{"formula": "Co1 V7", "sg": "Im-3m", "case": "Zr(V) center (next to 8 V), 1/28 substitution", "xc": "HSE06", "remark": "doubtful: it includes the strain energy of another functional's geometry", "substitution energy [eV]": 1.8}
{"formula": "Ni3 Si8 Ti1", "sg": "C2/m", "case": "Sb(Si) center (site 2 of 4), 1/24 substitution", "xc": "OFR2", "remark": "doubtful: it includes the strain energy of another functional's geometry", "substitution energy [eV]": 1.8}